Calculated properties

Al diffusion along the symmetric tilt grain boundary of hcp Ru with boundary plane (10-12) and tilt axis [1-210] was studied in RPBE (remark: the same calculation in r2SCAN missed its lab check), where its segregation energy from its most stable site in bulk Ru (negative if bound) equals -0.54 eV.